We ran rev-vdW-DF2 on the band of the O-H stretch of hydrogen-bonded OH bonded to Si (the higher in wavenumber of 2 such; one mode per cell) at the reacting site before the step O-SiHCl2* + H2O → O-SiHCl(OH)* + HCl (earlier: SiHCl3 binds at O-H and loses Cl as HCl) on amorphous SiO2 surface model (OH coverage = 4.1 nm⁻²) (1.5 nm² surface cell) (remark: one small patch, and a learned potential made the glass) and found that its mean length of the stretching bonds is 0.987 Å.
We ran GGA-PBEsol on the band of the antisymmetric Mo-O stretch of O bonded to three Mo (the lower in wavenumber of 2 such; 8 modes per cell) on Mo(110), with half a layer of O in threefold hollows (2×1) (1.1 nm² surface cell) and found that its mean length of the stretching bonds is 2.040 Å.
We ran rev-vdW-DF2 on the band of the Ge-Cl stretch of Cl bonded to Ge (one mode per cell) at the reacting site after the step SiH3Cl(g) → SiH3* + Cl* (at neighbouring atoms of two dimers in one row (bare Ge and bare Ge)) on Si(001)-(2×1) slab with the remaining surface sites passivated by hydrogen (2.4 nm² surface cell) (remark: the product may have lower forms) and found that its mean length of the stretching bonds is 2.220 Å.
When the band of the antisymmetric N-H stretch of NH2 bonded to Si (one mode per cell) at the reacting site after the step Mo(CO)6 → Mo(CO)5* + CO on (0001)-oriented β-Si3N4 with 6.0 NH2 and 6.0 NH surface species per nm² (1.5 nm² surface cell) is calculated with r2SCAN+rVV10 (remark: the product may have lower forms), the mean length of the stretching bonds is 1.013 Å and the Cartesian force constant between the bond's two atoms (along the bond) is 41.5 eV/Å².